DFT results

α-cristobalite SiO2(101) with 4.9 single silanols per nm², reaction O-Si(SiCl3)Cl2* + H → O-Si(SiCl3)Cl* + HCl (ligand's removal by a hydrogen atom; following O-H* + Si2Cl6 → O-Si(SiCl3)Cl2* + HCl; the grafted Si is bonded to one O of the surface; SiCl3 = trichlorosilyl), 1.63 nm² cell | HSE06-D3(BJ)//r2SCAN+rVV10 (remark: not checked against measurements) | activation energy from the adsorbed state: 0.63 eV | ΔE‡ measured from the infinitely separated reactants: 0.61 eV | activation energy of the reverse reaction starting from the adsorbed products: 0.72 eV | overall activation energy, largest rise from any state to a later one, with desorption included: 0.63 eV
a shorted capacitor of polar (Pca21) Hf0.5Zr0.5O2 (001) between Mo(110) electrodes, 8 cation planes thick, ordered alloy, bcc Mo strained to fit the film, abrupt single-domain model, polarization counted from cubic fluorite, with Al in place of all the outermost cations and 1/2 O removed for each outermost cation at its top interface, polarized away from the top interface | LDA on r2SCAN+rVV10 geometries (remark: not checked against measurements) | top-interface n-type SBH change from its stoichiometric value: 1.00 eV
amorphous mixed oxide of indium, gallium and zinc in the atomic proportions 3:1:2, O atom (bonded to 3 In and 1 Zn; 3.76 Å from the defect) at an O vacancy holding one H (charge +1; as H on metal; the missing O was bonded to 2 In and 1 Ga; nearest metals Ga at 1.8 Å, In at 2.2 Å, In at 2.4 Å, Ga at 3.4 Å and Zn at 3.5 Å) | r²SCAN (remark: not checked against measurements; a learned potential made the glass; without the cell's charged background, about 0.2 eV higher per unit of positive charge; with the core hole its sign may differ) | initial-state ΔBE(O 1s) vs. the O mean in the defect-free film: 0.40 eV | change in the atom's initial-state O 1s binding energy on introducing the defect: 0.02 eV
H atom in an interstitial site of the asymmetric 70° (10 -6 -4 1)/(8 -6 -2 -9) GB in hcp Ru, number 3 of 112 candidate sites, most stable first, ranked by a machine-learned force field, solute areal density 0.99 nm⁻² | r2SCAN + Landauer transport (remark: this method missed its lab check on pure metals' clean boundaries) | solute-induced increase in specific grain boundary resistance: -0.011 fΩ m² | RA product: 0.748 fΩ m² | electron reflection coefficient R (mean), (10 -6 -4 1) side incidence: 51.2 % | electron reflection coefficient R (mean), (8 -6 -2 -9) side incidence: 57.1 % | area-normalized Landauer conductance: 0.7234 ×10¹⁵ S/m²
interstitial H near the interface of Al2O3 on As-terminated In0.5Ga0.5As(001), 5.0 Å into the amorphous Al2O3 from interface 1, the upper As-terminated (001) face of In0.5Ga0.5As against Al2O3, bonded to 1 O at charge +1, bonded to 2 Al at charge -1, Fermi level at the VBM of In0.5Ga0.5As, against H2 molecules | r²SCAN (remark: one site in one model; its depth differs with its charge; not checked against measurements) | ΔHf (q = -1): 0.29 eV
gas-phase dissociation ZnCpCl⁻ (rearranged) → ZnCl⁻ + Cp | ωB97M-V//ωB97X-D3(BJ) (remark: not checked against measurements) | ΔE_diss(0 K): 1.37 eV
amorphous mixed oxide of indium, gallium and zinc in the atomic proportions 1:1:2, O atom (bonded to 1 In, 2 Ga and 1 Zn; to 1 In and 2 Ga without the defect; 4.00 Å from the defect) at an O vacancy holding one H (charge -1; as H on metal; the missing O was bonded to 2 Ga and 1 Zn; nearest metals Ga at 1.6 Å, Zn at 2.0 Å, In at 3.0 Å, Zn at 3.2 Å and Zn at 3.4 Å) | r²SCAN (remark: such values missed their lab check; a learned potential made the glass; it may ionize in a larger cell; metals trap two of the electrons, and in HSE06 such forms are almost never as stable as charge +1; includes a lasting rearrangement of the glass; the sign means little, as η is near 1) | nuclear quadrupole coupling constant C_Q of ¹⁷O: -3.94 MHz | η (EFG): 0.98
underdense amorphous InGaZnO4 of density 5.24 g/cm³, O atom (bonded to 1 In, 1 Ga and 1 Zn; 2.85 Å from the defect) at an O vacancy holding one H (charge -1; as H on metal; the missing O was bonded to 2 In and 2 Zn; nearest metals Zn at 2.1 Å, In at 2.2 Å, In at 2.3 Å, Zn at 2.3 Å and Ga at 3.4 Å) | r²SCAN (remark: such values missed their lab check; a learned potential made the glass; it may ionize in a larger cell; metals trap two of the electrons, and in HSE06 such forms are almost never as stable as charge +1) | nuclear quadrupole coupling constant C_Q of ¹⁷O: 5.64 MHz | η (EFG): 0.13
zincblende BN, La substituting for B, defect charge q = 0, n_def = 1 × 10^20 cm^-3, T = 300 K, RTA solution | PBEsol (partly with r2SCAN force constants) + T-matrix and Boltzmann transport (remark: the same calculation in r2SCAN missed its lab check; from a small supercell, whose images affect the defect strongly) | upper cutoff frequency for 50% of the cumulative phonon thermal conductivity: 12 THz | MFP at the 50% point of the phonon thermal conductivity accumulation function: 76 nm
formation of RuH(C6H6)(NH2) from Ru(C6H6) and NH3 by gas-phase oxidative addition | transition-state theory with Eckart tunneling on ωB97M-V//ωB97X-D3(BJ) (ωB97X-V for some structures) (remark: this method missed its lab check on rates; needs a change of spin, so may be far slower; may be far slower at low pressure) | common logarithm of the limiting high-pressure second-order rate constant in cm³/(molecule·s) at 100 °C via the triplet pathway: -15.3 | common logarithm of the limiting high-pressure second-order rate constant in cm³/(molecule·s) at 200 °C via the triplet pathway: -14.7 | common logarithm of the limiting high-pressure second-order rate constant in cm³/(molecule·s) at 300 °C via the triplet pathway: -14.2 | common logarithm of the limiting high-pressure second-order rate constant in cm³/(molecule·s) at 400 °C via the triplet pathway: -13.9
4H-SiC [P63mc], interstitial B | DD-RSH-CAM (remark: a lower state may be missing; this method missed its lab check) | maximum stable charge state, q_max: 3 e | lowest value of q among the stable charge states: -1 e
otherwise Cl-covered Si(001)-2×1, reaction SiH2(g) → SiH2* (addition to dangling bonds; the Si atom bridges the two sites) at the two atoms of one dimer (bare Si and bare Si), 2.36 nm² cell | HSE06-D3(BJ)//r2SCAN+rVV10 with a ωB97M-V cluster correction (remark: not checked against measurements; a structure isn't fully relaxed) | E(product) − E(separated reactants): -3.57 eV